Simulation summary

* reactant complex (RC) for the ligand-exchange reaction WH(CH3)5 + AlH3 → WH2(CH3)4 + AlH2(CH3) in the gas phase, singlet spin state: PW6B95-D3(BJ)//ωB97X-D3(BJ) (remark: not checked against measurements) relative enthalpy ΔH at 298 K (isolated reactants taken as zero) -140.9 kJ/mol
* amorphous In-Ga mixed oxide with a molar In-to-Ga ratio of 1:2, O atom (bonded to 1 In and 2 Ga; 3.98 Å from the defect) at an O vacancy with one H 3.4 Å away (charge +1; as H on metal; the missing O was bonded to 1 In and 3 Ga; the metals nearest to the vacant site are Ga at 1.8 Å, Ga at 2.0 Å, Ga at 2.2 Å, In at 2.7 Å and Ga at 3.3 Å): r²SCAN (remark: such values missed their lab check; a learned potential made the glass) ¹⁷O QCC (C_Q) 5.83 MHz, EFG tensor asymmetry 0.36
* amorphous mixed oxide of indium, gallium and zinc in the atomic proportions 2:1:3, In atom (neighbours O at 2.09, 2.20, 2.24, 2.27 and 2.31 Å; nearest metal Zn at 2.96 Å; 1.83 Å from the defect) at an O vacancy with one H 2.1 Å away (charge 0; as H on metal; the missing O was bonded to 2 In, 1 Ga and 1 Zn; the metals nearest to the vacant site are In at 1.7 Å, In at 1.8 Å, Ga at 2.5 Å, Zn at 2.6 Å and Zn at 3.2 Å): HSE06 on r2SCAN geometries (remark: not checked against measurements; a learned potential made the glass; this method's Ga and In couplings were 30 to 70% too small in two measured radicals; the isotropic part lacks core polarization; this form is never the stable one in HSE06) isotropic hyperfine interaction with the indium-115 nucleus 1534 MHz, weakest principal hyperfine coupling to the indium-115 nucleus 1466 MHz, ¹¹⁵In A-tensor principal value (middle by absolute value) 1470 MHz, strongest principal hyperfine coupling to the indium-115 nucleus 1666 MHz
* zincblende GaAs, (S_As + Va_As) complex, net spin moment: 0 μB for charge 0, 1 μB for charge -1: DD-r2SCAN (remark: the same atoms are lower as another defect; it has rearranged away from the named sites; one vibration describes it poorly; such barriers missed their lab check, and real ones can be far lower) classical electron capture barrier at charge 0 from the configuration coordinate diagram 0.07 eV
* aqueous cleavage of the Y-O bond of Y(OH)2(H2O)-OSi(OH)3 (a cluster model of a silicate of Y) by water, 3 extra explicit H2O, pure water, hydrolysis reaction: B3LYP-D4/C-PCM (remark: this method missed its lab check; the metal has fewer neighbors than in many solids, so may react far more easily than its film; the metal may hold too few waters; ωB97M-V's barriers on metals are below measured ones; forms with a further bridge, which can be much lower, were left out) Gibbs energy change at 25 °C on going from the structure at the foot of the ωB97M-V barrier to the one at its top 29.2 kJ/mol
* (2×2)-O/Ru(0001) (0.25 ML, hcp hollow), C atom (in C8H20N2Si; bonded to 3 H and C; C-C 1.52 Å) of reacted SiH2(NHtBu)2 (split into C8H20N2Si (on O and Ru) and 2 × H (on Ru)), at a coverage of 0.57/nm²: RPBE ΔSCF on r2SCAN+rVV10 geometries (remark: not checked against measurements; other products may be lower) core-level C 1s binding-energy shift (relative to C bonded to 3 H and C in gaseous SiH2(NHtBu)2, after adding the adsorbate-free surface's work function) -0.78 eV
* bare a-Al2O3, one impact of a neutral 25 eV Ar atom, θ_in = 0°, aimed 0.1 Å from the topmost atom, here O, along a line 0.10 Å from O in the top level and 1.49 Å from Al 0.5 Å below the top level, surface at 0 K, at peak projectile force: r²SCAN (remark: not checked against measurements; one trajectory, not a mean; a learned potential made the glass) PE vs. resting slab + distant projectile 9.14 eV
* α-Bi2Se3, Sc_Bi: r2SCAN+rVV10 nearest-neighbour distance d_NN of Sc (neighbour: Se), charge 0 2.73 Å, off-center displacement of Sc (charge state 0) 0.20 Å
* diffusion of the Si self-interstitial along the coincidence interface of B20 CoSi(001) with bcc Ta(110), coincidence lattice with 6:15 surface cells, θ = 1°, ε(Ta) = 2.7%, -3.2%: r²SCAN (remark: this method missed its lab check; an idealized interface; the host has moments that may be an artifact; not relaxed in its magnetic state; the defect's lowest form includes an antisite, and might come apart; r2SCAN probably overstates its magnetism; the interface was relaxed in a higher electronic state) lowest-direction migration energy relative to bulk 0.90 eV, migration barrier in the easiest direction minus the bulk's, plus the segregation energy -3.71 eV
* rocksalt MgO, (Li_Mg + N_O) complex, charge +3, Cs symmetry, atom: the defect's Li, with 3 O, 1 N and 3 Mg as neighbours: r²SCAN Einstein frequency along the stiffest axis (all other atoms fixed) 669 cm-1, ν̃_E (intermediate-stiffness axis, all other atoms fixed) 567 cm-1, single-atom vibrational frequency in the softest direction with all other atoms frozen 557 cm-1
* F_O in amorphous In-Ga oxide (In:Ga = 2:1), O site with Ga–O bonds of 1.85 and 2.23 Å and In–O bonds of 2.17 and 2.18 Å before substitution: HISS (remark: a learned potential made the glass; not checked against measurements; one site in one model) Fermi level, counted upwards from the conduction band minimum, at which the ion takes two electrons and parts into a neutral O vacancy and a distant ion (charge +1) 0.46 eV
* GaSb [F-43m], struck Sb lattice atom, primary knock-on atom with 4 bonds to gallium, 0 K simulation cell of 144 atoms, launched roughly 3° off [-1-1-1] and 3° from head-on toward a bonded neighbor, launch line passing 0.1 Å from the gallium atom 2.6 Å ahead: r2SCAN molecular dynamics (remark: not checked against measurements) E_stored (relaxed defects, E_PKA = 8.29 eV) 4.07 eV
* OH-terminated amorphous SiO2 (4.1 OH nm⁻²), band of the bend of OH bonded to Hf and Si (mixed with the Si-O stretch of O bonded to Hf and Si; the higher in wavenumber of 2 such; one mode per cell) at the reacting site after the step (O)2HfCl2* + H2O → (O)2HfCl(OH)* + HCl (earlier: HfCl4 binds at O-H and loses Cl as HCl, then the grafted group loses Cl as HCl to another O-H), supercell cross-section 1.5 nm²: r2SCAN+rVV10 (remark: not checked against measurements; one small patch, and a learned potential made the glass; the product may have lower forms) infrared intensity per cell for polarization perpendicular to the surface 5.2 km/mol
* t-phase HfO2 (P42/nmc) with 6.25% Lu (cation-site basis) and 1.56% compensating O vacancies (O-site basis), epitaxially strained to the (001) plane of the polar phase at -2% biaxial strain, in its own lowest-energy orientation, single Hf30Lu2O63 SQS: r2SCAN+rVV10 (remark: not checked against measurements) ⟨ε_∞⟩ 4.74
* CH3* on Si-terminated NbSi2(10-12) precovered with 15.6 Si*/nm², cell cross-section 1.53 nm^2: optB88-vdW//rev-vdW-DF2 (remark: the same calculation in rev-vdW-DF2 missed its lab check on clean surfaces; the surface itself rearranges; the layer rearranges into a lower form than its reference; an adsorbed state may be short-lived; the layer has a lower arrangement that the search missed; the layer is metastable) adsorption energy E_ads (negative = bound) -2.83 eV, weakening of adsorption relative to the clean surface (positive if weaker) -0.35 eV
* amorphous mixed oxide of indium, gallium and zinc in the atomic proportions 1:3:2, O atom (bonded to 1 In, 1 Ga and 2 Zn; 2.83 Å from the defect) at an O vacancy (charge +2; the missing O was bonded to 2 In and 1 Ga; nearest metals In at 2.2 Å, Ga at 2.8 Å, In at 3.0 Å, Zn at 3.2 Å and Ga at 3.3 Å): r²SCAN (remark: such values missed their lab check; a learned potential made the glass) ¹⁷O QCC (C_Q) 1.56 MHz, EFG tensor asymmetry 0.27
* amorphous In-Ga mixed oxide with a molar In-to-Ga ratio of 1:5, O atom (bonded to 3 Ga; 3.90 Å from the defect) at an O vacancy holding one H (charge -1; as H on metal; the missing O was bonded to 1 In and 2 Ga; nearest metals Ga at 1.4 Å, Ga at 1.6 Å, In at 2.4 Å, Ga at 2.8 Å and Ga at 3.4 Å): r²SCAN (remark: such values missed their lab check; a learned potential made the glass; metals trap two of the electrons, and in HSE06 such forms are almost never as stable as charge +1) ¹⁷O QCC (C_Q) 5.04 MHz, EFG tensor asymmetry 0.13
* a bilayer of GaSe-type Ga2SeTe (Se-Ga-Ga-Te from the bottom) on GaSe-type Ga2SeTe (Te-Ga-Ga-Se from the bottom) in AbbA BccB stacking, sites lettered from the bottom, anions in capitals: optB86b-vdW (remark: not checked against measurements) potential step (top vacuum minus bottom vacuum) -14.0 mV, interlayer shear mode of rigid layers 13.6 cm-1, interlayer breathing mode frequency in the rigid-layer approximation 23.2 cm-1, difference in mean electrostatic potential at the atomic sites (upper layer minus lower) -16.1 mV
* interstitial-type O defect near the boundary of non-crystalline ZrO2 on non-crystalline Al2O3, 0.2 Å into amorphous Al2O3 from interface 2, bonded to 1 Al + 1 O + 2 Zr at charge 0 and to 2 Al + 1 Zr at charge -2: r²SCAN (remark: one site in one model; shallow levels aren't counted; the defect moves or rebonds away from this site; its depth differs with its charge) stable charge state at the VBM of amorphous ZrO2 0.00 e, stable charge state with the Fermi level at the conduction band minimum of a-ZrO2 -2 e
* monoclinic ZrO2, (Cl_O + N_O) complex, charge -1, spin 1/2, on the O site with 4 Zr at a mean 2.21 Å and the O site with 3 Zr at a mean 2.09 Å, about C1 symmetry, nucleus: Zr with 7 O at 2.04 to 2.31 Å, 3.27 Å from the atom with the most spin: PBEsol on HSE06 geometries net spin within the atom's Voronoi cell 0.027 electrons
* gaseous TiEt, name: ethyltitanium: binary-encounter-Bethe (BEB) theory on G0W0 levels//ωB97X-D3(BJ) (remark: not checked against measurements) Maxwellian electron-impact ionization rate coefficient at T_e = 2 eV 1.6e-15 m³/s, Maxwellian electron-impact ionization rate coefficient at T_e = 3 eV 7.5e-15 m³/s, Maxwellian electron-impact ionization rate coefficient at T_e = 5 eV 3.1e-14 m³/s, Maxwellian electron-impact ionization rate coefficient at T_e = 10 eV 1.1e-13 m³/s
* CoSi2 [Fm-3m], cleavage through a sheet of Hf on Co sites in the (111) plane, fluorite-type structure, 2.05 Hf per nm² or 1 per 4 primitive cells of the plane, neutral cell, cut between atomic planes 1.53 Å apart, with Si outermost on both sides: PBEsol on rescaled r2SCAN geometries (remark: not checked against measurements) change in relaxed work of separation per Hf atom (bulk-to-surface segregation energy, negative if embrittling) -1.59 eV, relaxed (W_sep − W_sep,pure)/W_sep,pure -15.2 %, relaxed cleavage energy (sum over both faces) 2.90 J/m²
* diamond-cubic Ge, (Ga_Ge + S_Ge) complex, at the measured lattice, charge 0, spin 1/2, about C3v symmetry, nucleus: S with 3 Ge at 2.48 to 2.49 Å and 1 Ga at 2.52 Å, part of the defect, 2.48 Å from the atom with the most spin: DD-PBE0 on HSE06 geometries (remark: the cell is far too small for this state; sensitive to the k-mesh) ³³S nuclear quadrupole coupling constant 8.48 MHz, net spin within the atom's Voronoi cell 0.052 electrons
* amorphous Ga-Zn mixed oxide with a molar Ga-to-Zn ratio of 1:1, O atom (bonded to 2 Ga and 1 Zn; 2.20 Å from the defect) at an O vacancy holding one H (charge -1; as H on metal; the missing O was bonded to 2 Ga and 2 Zn; nearest metals Ga at 1.1 Å, Ga at 1.7 Å, Zn at 2.3 Å, Zn at 2.4 Å and Zn at 3.5 Å): HSE06 on r2SCAN geometries (remark: such values missed their lab check; a learned potential made the glass; metals trap two of the electrons) ¹⁷O QCC (C_Q) 5.88 MHz
* Cu [Fm-3m], Mn-S pair (Mn on Cu's site and S on Cu's site), 108-site supercell, 3.60 Å apart, on lattice sites 3.57 Å apart, sharing 4 host neighbours: RPBE on rescaled r2SCAN geometries (remark: the same calculation in r2SCAN missed its lab check on indium's pairs in Cu and Ag) binding energy (positive for attraction) -0.026 eV
* gaseous HfH, name: hafnium monohydride: B2GP-PLYP-D3(BJ)//ωB97X-D3(BJ) (remark: this method's mean absolute error is over its lab check's limit) EA_ad 0.23 eV
* adsorbate-free Ni(111) surface, ordered monolayer of the alcohol C8H18O (R-OH → RO* + ½ H2, R = octyl): r2SCAN+rVV10 on rev-vdW-DF2 geometries (remark: not checked against measurements; a small difference, which magnifies errors) incremental reaction energy per added molecule (3.85 → 4.81 nm⁻², negative if exothermic) -1.5 eV, incremental reaction energy per added molecule (4.81 → 5.50 nm⁻², negative if exothermic) -0.4 eV
* diffusion of the pair of substitutional P and a vacancy on Si sites along the coincidence interface of tetragonal MoSi2(110) with Si-terminated 3C-SiC(111), domain-matched at 4:9 surface unit cells, 0.1° twist, SiC carrying strains of -2% and -2.3%: r²SCAN (remark: this method missed its lab check; an idealized interface) migration barrier along [-111] 1.87 eV, E_m (in-plane, ⊥ [-111]) 1.87 eV, lowest-direction migration energy relative to bulk 1.01 eV, migration barrier in the easiest direction minus the bulk's, plus the segregation energy -0.03 eV
* Si2N2O [Cmc21], (C_N + N_O) complex, lowest-energy configuration for each charge state: r²SCAN (remark: not checked against measurements) Ω_rel for q = +1 with E_F at the valence-band maximum -3.6 Å³, ΔV_rel (q = +1, E_F = E_C) 7.0 Å³
* otherwise H-saturated Ge(110), reaction Cl* + H* → HCl(g) (recombinative desorption) at two top atoms that face each other across a trough (Ge-Cl and Sn-H), periodic surface cell, 1.36 nm²: r2SCAN+rVV10 (remark: this method missed its lab check on barriers; no saddle was found) forward reaction barrier, E_a,fwd 2.06 eV
* bare hexagonal La2O3(0001), intact adsorbed Hf(NMe2)4, coverage 0.83 per nm²: r2SCAN on r2SCAN+rVV10 geometries adsorbate-induced vacuum level shift relative to the adsorbate-free surface -0.02 eV
* ordered In0.5Al0.5P [P-4m2], Na_In: HSE06 emission FWHM at 300 K for electron capture in charge state -1 0.25 eV